When a 2D form of ZrTe2 (P6_3mc, No. 186) (1 layer) is calculated with HSE12s, the work function is 4.94 eV.

When the (110) surface of Ni3AgAl4 (P4/mmm) (6.1 Å film) is calculated with hybrid DFT (HSE06), the work function is 4.82 eV.

We ran r²SCAN+D4 on a (11-20)-oriented surface of CaBaAs2 (P-6m2, No. 187) (14.2 Å film) (remark: doubtful) and found that its work function is 2.70 eV.

When the (11-20) surface of Co3Cu2Al2 (R3m) (3.9 Å film) is calculated with N12, the work function is 3.96 eV.

We ran r²SCAN+rVV10 on a (110)-oriented surface of InZn2Hf3 (P4/mmm, No. 123) (8.5 Å film) and found that its work function is 4.05 eV.

We ran hybrid DFT (HSE06) on a (001)-oriented surface of Mn4GeS8 (F-43m, No. 216) (13.9 Å film) and found that its work function is 5.36 eV.

We ran SOGGA on a (11-20)-oriented surface of Ni4MgP2 (R-3m, No. 166) (3.8 Å film) and found that its work function is 4.41 eV.

We ran WC on Se substituting for I (next to 1 Bi, 4 I, 4 O and 4 Y) in a sheet of YBiO2I2 (1 in 8) and found that its work function is 6.04 eV.

We ran HISS on the (0001) surface of La2Pd6P (R-3m) (5.7 Å film) and found that its work function is 4.45 eV.

When a (100)-oriented surface of Cu8P (I4/mmm, No. 139) (7.6 Å film) is calculated with SCAN+rVV10, the work function is 4.55 eV.

We ran DFT (r2SCAN) on a (101)-oriented surface of AlCr5 (P4/mmm, No. 123) (5.5 Å film) (remark: doubtful) and found that its work function is 3.76 eV.

When a (0001)-oriented surface of Cu2Ir (P-3m1, No. 164) (6.3 Å film) is calculated with DFT-PBEsol, the work function is 5.24 eV.

When the (110) surface of Co2CuAl2 (I4/mmm) (8.0 Å film) is calculated with DFT-PBEsol, the work function is 4.67 eV.

We ran r²SCAN+D3(BJ) on a (11-20)-oriented surface of VB3 (R-3m, No. 166) (5.8 Å film) and found that its work function is 4.90 eV.

We ran HSE12 on a 2D form of Ge4S6TeSe (remark: doubtful: this k-mesh is coarse for a metal) and found that its work function is 5.44 eV.

When a (11-20)-oriented surface of GaSc4GeC2 (P-6m2, No. 187) (4.9 Å film) is calculated with HISS (remark: doubtful), the work function is 3.26 eV.

We ran HISS on a (100)-oriented surface of PdK2Te2 (Immm, No. 71) (8.0 Å film) and found that its work function is 3.26 eV.

We ran DFT (r2SCAN) on a film, in (100) orientation, of CoGe2 (about 7 Å thick, with Pt for the outermost Co) and found that its work function is 4.83 eV.

We ran r²SCAN+SOC on a (101)-oriented surface of Au4Rh (I4/m, No. 87) (10.2 Å film) and found that its work function is 5.31 eV.

We ran DFT (r2SCAN) on the (100) surface of RuAl3 (P42/mnm) (9.7 Å film) and found that its work function is 4.09 eV.

When a (010)-oriented surface of AgCaGe2 (P2_1/m, No. 11) (8.5 Å film) is calculated with HISS, the work function is 4.14 eV.

We ran hybrid DFT (HSE06) on the (100) surface of AgCuZn2 (I-4m2) (7.4 Å film) (remark: doubtful) and found that its work function is 4.16 eV.

We ran hybrid DFT (HSE06) on a film, in (11-20) orientation, of PtGdP (about 10 Å thick, with Y for the outermost Gd) (remark: doubtful) and found that its work function is 4.12 eV.

When a (110)-oriented surface of ZnAgSr2 (P4/mmm, No. 123) (10.9 Å film) is calculated with DFT (LDA), the work function is 1.89 eV.